| Crystal | Symmetry | Theory | Remark | Result |
|---|---|---|---|---|
| PdSi<sub>2</sub> | Fm-3m | PBEsol | - | V/N 15.9 Å³ per atom |
| Mg<sub>2</sub>Hg<sub>2</sub>RhNi | C2 | HISS | - | DOS near E<sub>F</sub> (about ±0.4 eV) 0.280 states/eV per atom; mixing enthalpy with respect to I422 Mg<sub>4</sub>RhNi and I422 Hg<sub>4</sub>RhNi -73.95 meV/atom |
| WZr<sub>4</sub>TiN<sub>6</sub> | P4mm | PET-OMat-S (machine-learned potential) | without LO-TO splitting | highest phonon wavenumber at q = 0 (without LO–TO splitting) 589 1/cm |
| CaAgIn<sub>2</sub> | R3m | PBEsol | - | C13 32.00 GPa; C33 44.45 GPa; C44 20.20 GPa; Drude plasma energy ħω_p averaged over directions 5.263 eV; in-plane Drude plasma frequency 5.516 eV; free-carrier plasma energy in the c direction 4.716 eV |